Formula  System  Theory  Remark  Result
a free-standing (100) film of 3 cation layers cut from tetragonal (P42/nmc) HfO2  indexed on a 3.6 × 3.6 × 5.2 Å cell, bare  r2SCAN on r2SCAN+rVV10 geometries  not checked against measurements; the film left that phase as it relaxed, and what it became depends on the search  excess energy per surface area (mean of both faces, relative to the crystal) 1.537 J/m²; energy relative to the bulk monoclinic (P21/c) phase 1323.4 meV per cation; magnitude of the difference between its faces' vacuum levels 0.00 eV
a free-standing (011) film of 8 cation layers cut from polar orthorhombic (Pca21) Hf0.5Zr0.5O2  polar axis c, Hf and Zr in alternate planes, with 3 × (O replaced by NH) on each face per 37 Å² cell  LDA on r2SCAN+rVV10 geometries  not checked against measurements; includes the effect of the field from its faces' net charge; it may have no barrier to the lower form; only metastable  excess energy per surface area (mean of both faces, relative to the crystal and free NH3 and H2O at 0 K) 3.085 J/m²; energy relative to the bulk monoclinic (P21/c) phase and free NH3 and H2O at 0 K 945.5 meV per cation